MACE-MPA-0 (machine-learned potential) gives a neutral P-on-Ga antisite defect (P_Ga) (site 3 of 6) in Ga3PAs2 (P3m1, No. 156) (36-atom cell, from the pure elements) an energy of formation of 1.9 eV.
PBE+D3(BJ) gives S-site As (As_S) (next to 3 Hf) in ZrHfS2Se2 (P3m1, No. 156) (under +2.4% of biaxial strain in the (0001) plane, 1 in 8) (remark: doubtful) a total spin moment m_s of the cell of 0.189 μ_B and a maximum site-projected spin moment of 0.040 μ_B.
rev-vdW-DF2 gives a two-dimensional (2D) nanosheet of silicon carbide (SiC) (P-6m2, No. 187) (3 layers) an energy of cleavage of 0.5 J/m^2.
r²SCAN+D3(BJ)-ATM gives a neutral H interstitial (H_i) in Zn3Al2SnO8 (zinc aluminum tin oxide) (Cm, No. 8) (28-atom cell, from the pure elements) (remark: doubtful: it includes the strain energy of another functional's geometry) an energy of formation of 1.8 eV.
HSE06@PBE gives a (111)-oriented cubic barium fluoride surface (Fm-3m, No. 225) (14.4 Å film) a valence band maximum below the vacuum level of 9.0 eV.
PBE+D3(BJ) gives Te2S (C2, No. 5) (remark: doubtful: the cell and its end members may not have kept one structure) a mixing energy relative to S and Te in the P3121 structure of -0.269 meV atom⁻¹.
GGA-PBEsol gives aluminum antimonide (AlSb) (I-4m2, No. 119) an electronic density of states near the Fermi level (within about 0.2 eV) of 0.388 states/eV per atom and an average electron speed at the Fermi level of 11.66 10⁵ m/s.
HSE06 hybrid DFT predicts that the (11-20) surface of Cd2AsCl (P3m1) (6.7 Å film) has a valence band maximum below the vacuum level of 5.6 eV.
r2SCAN meta-GGA predicts that GaIn3As2Sb2 (Pm, No. 6) has an electronic density of states near the Fermi level (within about 0.4 eV) of 0.374 states/eV per atom.
GGA-PBEsol predicts that the (001) surface of Ruddlesden-Popper Ba2SnO4 (I4/mmm) (19.9 Å film) has a ⟨d_NN⟩ of 2.250 Å, a film thickness measured between the outermost atomic centers of 17.39 Å and a minimum interatomic distance of 2.047 Å.
GGA-PBE gives Zn-site Ga (Ga_Zn) in Mg3ZnO4 (magnesium zinc oxide) (Pm-3m, No. 221) (1 in 4) (remark: doubtful) a total spin moment m_s of the cell of 0.327 μ_B and a maximum site-projected spin moment of 0.049 μ_B.
GGA-PBEsol predicts that D03 GaFe3 has a magnetization M of 1.5 Bohr magnetons per atom.
GGA-PBE predicts that the (11-20) facet of HfNbCrN3 (hafnium niobium chromium nitride) (P3m1, No. 156) (4.8 Å film) (remark: doubtful) has a ⟨d_NN⟩ of 1.993 Å, a film thickness measured between the outermost atomic centers of 3.225 Å and a minimum interatomic distance of 1.807 Å.
SevenNet-l3i5 (machine-learned potential) predicts that Hf6Co3NiSi6 (hafnium cobalt nickel silicide) (Cm, No. 8) has an average volume per atom of 15 Å3/atom.
GGA-PBEsol predicts that the (001) facet of cassiterite (stannic oxide) (9.6 Å film) has a calculated minimum direct energy gap of 0.609 eV. Measurements on bulk SnO2 (rutile, P42/mnm) find a band gap of 3.7 eV.
PBE+D3(BJ) predicts that a two-dimensional (2D) nanosheet of NbSTe (R3m, No. 160) (2 layers) has an electronic density of states near the Fermi level (within about 0.2 eV) of 1.044 states/eV per atom.
GGA-PBE predicts that neutral interstitial Y (Y_i) in YScN2 (yttrium scandium nitride) (C2/m, No. 12) (32-atom cell) has a calculated largest E_g near the Fermi energy of 0.634 eV and a calculated E_gap (HOMO-LUMO) of 0.000 eV.
GGA-PBEsol gives Cr6CdGe (Pm-3) an electronic density of states near the Fermi level (within about 0.4 eV) of 0.744 states/eV per atom.
GGA-PBE gives GaBP2 (P-4m2, No. 115) a m_e* of 0.26 m_0.
PET-MAD-S 1.6 (machine-learned potential) gives La2Pd2Pt2Ga3Al3 (P-3m1) a Hill shear modulus of 53.59 GPa, a Hill-averaged Young's modulus of 137.0 GPa, a highest Γ-point phonon frequency of the simulation cell of 407.7 cm-1 and a La2Pd4Ga3Al3–La2Pt4Ga3Al3 mixing energy (P6/mmm endmembers as reference) of -6.540 meV atom⁻¹.
MACE-MPA-0 (machine-learned potential) gives YScTa2O8 (yttrium scandium tantalum oxide) (P1, No. 1) a heat of formation of -3.3 eV per atom.
GGA-PBE predicts that the (110) surface of rock-salt BaS (Fm-3m) (20.2 Å film) has a conduction band minimum below the vacuum level of 1.8 eV. In the lab, BaS (cubic, Fm-3m) shows an electron affinity of 0.84 eV (800 K).
RPBE predicts that a two-dimensional (2D) nanosheet of Fe2CrInO4Cl4 (remark: not the ground state) has a magnetization M of 1.0 Bohr magnetons per atom.
optB88-vdW predicts that a (11-20)-oriented B4 magnesium selenide surface (4.2 Å film) has a valence band maximum below the vacuum level of 6.5 eV.
MACE-MPA-0+D3(BJ) (machine-learned potential) gives CsCuO (cesium copper oxide) (Cmcm, No. 63) a heat of formation of -1.0 eV per atom.
SevenNet-l3i5 (machine-learned potential) predicts that Rh2Sn intermetallic (Pnma, No. 62) has a heat of formation of -0.4 eV per atom.
SevenNet-l3i5+D3(BJ) (machine-learned potential) predicts that Ca4Hf3SnO12 (calcium hafnium tin oxide) (P-1, No. 2) has a bulk modulus B of 160 GPa.
AM05 gives a (0001)-oriented chi-Co3W surface (6.1 Å film) a WF of 4.8 eV.
GGA-PBE predicts that Y2ScInN4 (yttrium scandium indium nitride) (C2/m, No. 12) has a calculated largest E_g near the Fermi energy of 0.926 eV and a calculated E_gap (HOMO-LUMO) of 0.926 eV.
AM05 predicts that N substituting for O (site 2 of 2) in SrTiO3 (P4/mmm) (under +1% of biaxial strain in the (001) plane, 16.7% N) has a total spin moment m_s of the cell of 0.944 μ_B and a maximum site-projected spin moment of 0.555 μ_B.
optB88-vdW predicts that W3GeSi5 (Fmm2, No. 42) (remark: doubtful: it includes the strain energy of another functional's geometry) has a heat of formation of -0.1 eV per atom.
GGA-PBEsol gives P-site Si (Si_P) in NbTaAsP (Imm2, No. 44) (20% Si) an electronic density of states near the Fermi level (within about 0.4 eV) of 0.296 states/eV per atom.